With PW6B95-D3(BJ)//ωB97X-D3(BJ), we obtain for gaseous MoBr3I (remark: the singlet is spin-contaminated, so the true gap may be twice this) an energy of the singlet relative to the triplet of 31.3 kJ/mol. Calculations on gaseous RhHCl4 with PBE0-D3(BJ)//ωB97X-D3(BJ) (remark: the singlet is spin-contaminated, so the true gap may be twice this; a species has a lower, rearranged form) yield an energy of the singlet relative to the triplet of 5.5 kJ/mol. With PW6B95-D3(BJ)//ωB97X-D3(BJ), we obtain for gaseous MoF4 (remark: the singlet is spin-contaminated, so the true gap may be twice this) an energy of the singlet relative to the triplet of 38.0 kJ/mol. Calculations on gaseous WBr4 with ωB97M-V//ωB97X-D3(BJ) (remark: the singlet is spin-contaminated, so the true gap may be twice this; strong spin-orbit coupling is left out) yield an energy of the singlet relative to the triplet of 30.9 kJ/mol. With PW6B95-D3(BJ)//ωB97X-D3(BJ), we obtain for gaseous W(SiH3O)(OH)Cl2 (remark: strong spin-orbit coupling is left out) an energy of the singlet relative to the triplet of 17.5 kJ/mol. Calculations on gaseous Ni(SiH3)Cl with ωB97M-V//ωB97X-D3(BJ) (remark: the singlet is spin-contaminated, so the true gap may be twice this) yield an energy of the singlet relative to the triplet of 23.3 kJ/mol. Calculations on gaseous Mo(CH3)Cl3 with PBE0-D3(BJ)//ωB97X-D3(BJ) (remark: the singlet is spin-contaminated, so the true gap may be twice this) yield an energy of the singlet relative to the triplet of 38.1 kJ/mol. Calculations on gaseous Mo(OH)2I2 with PBE0-D3(BJ)//ωB97X-D3(BJ) (remark: the singlet is spin-contaminated, so the true gap may be twice this) yield an energy of the singlet relative to the triplet of 34.9 kJ/mol.